Computed values

Crystal, Space group, Case, Theory, Remark, ΔE_rxn per atom removed (overall reaction) [eV]
bulk MgO, Fm-3m, etch reaction MgO(s) + 2 HCl(g) + PMe3(g) → MgCl2(PMe3)(g) + H2O(g), rev-vdW-DF2//r2SCAN+rVV10, only r2SCAN+rVV10 has a lab check's verdict, 0.24